Simulation summary

According to r²SCAN, CoFe2P2Rh (space group Pmc2_1) has an avg. Bader vol. (Fe) of 9.7 Å3, an avg. Bader vol. (Co) of 9.6 Å3, an avg. Bader vol. (Rh) of 14.0 Å3 and an avg. Bader vol. (P) of 12.6 Å3.